Computed values

WTiSn2S8 (C2/m, No. 12) / PET-OMAD-S (machine-learned potential) (remark: without LO-TO splitting) / highest Γ-point phonon frequency: 362 cm⁻¹
CsHTe (P21/m), at 1 GPa / DD-r2SCANH / theoretical Eg^dir: 3.033 eV
NbPt2 (Immm, No. 71) / MACE-MPA-0 (machine-learned potential) / incompressibility: 246 GPa
RhBO3 (R-3c, No. 167) / r2SCAN / mean atomic volume: 9.0 A^3/atom